Compound & Space group & Theory & mh* (harmonic average over directions) [m₀] & Voigt–Reuss–Hill shear modulus [GPa] & Modulus of elasticity (Hill average) [GPa] & C11 [GPa] & C12 [GPa] \\
\hline
ordered ZnSe0.5Te0.5 & #160 & DFT (PBEsol) & 0.180 & 25.90 & 67.35 & 96.14 & 38.00 \\